Simulation summary

Task: estimate the r2SCAN with HSE06's shift result for a-Si₃₀.₈Y₃O₆₆.₂ (remark: a learned potential made the glass).
Answer: calculated optical band gap (Tauc) 6.59 eV and real part of the refractive index at 633 nm 1.519

Q: What does r2SCAN+rVV10 give for a-Hf₂₂.₁Al₈.₂Ta₃.₇O₆₅.₉ (remark: a learned potential made the glass)?
A: The ρ is 8.068 g cm⁻³, the elastic modulus is 146 GPa, the average cation coordination number is 5.87, the average bond distance is 2.035 Å and the formation energy per atom (E_form) is -3.54 eV atom⁻¹.

Task: estimate the r2SCAN with HSE06's shift result for a-Si–Ba–La–O–N (26.7 at.% Si, 7.6 at.% Ba, 3.8 at.% La, 51.9 at.% O and 9.9 at.% N) (remark: a learned potential made the glass).
Answer: real part of the refractive index at 633 nm 1.718

Task: estimate the DFT (r2SCAN) result for a-GeAsSbTe (atomic ratio Ge:As:Sb:Te = 30:27:9:34) (remark: a learned potential made the glass).
Answer: dielectric constant κ (static) 22.2

Task: estimate the r2SCAN+rVV10 result for a-Hf₁₉.₁Si₅.₁Zr₅.₁Al₄.₈O₆₅.₉ (remark: a learned potential made the glass).
Answer: ρ 7.080 g cm⁻³, elastic modulus 135 GPa, average cation coordination number 5.79, average bond distance 2.029 Å and formation energy per atom (E_form) -3.52 eV atom⁻¹

Task: estimate the DFT (r2SCAN) result for FeCoBP metallic glass (atomic ratio Fe:Co:B:P = 40:20:28:12) (remark: a learned potential made the glass).
Answer: ρ 6.954 g cm⁻³, average atomic coordination 11.2, average bond distance 2.364 Å and formation energy per atom (E_form) -0.0821 eV atom⁻¹

Task: estimate the r2SCAN+rVV10 result for amorphous Sn41Ga27In18Al14 oxide (remark: a learned potential made the glass).
Answer: ρ 5.970 g cm⁻³, elastic modulus 132 GPa, average cation coordination number 5.33, average bond distance 2.020 Å and formation energy per atom (E_form) -2.00 eV atom⁻¹

Q: What does r2SCAN with HSE06's shift give for a-In₂₇.₅Zn₁₁.₉Ga₃O₅₇.₆ (remark: a learned potential made the glass)?
A: The real part of the refractive index at 633 nm is 2.140.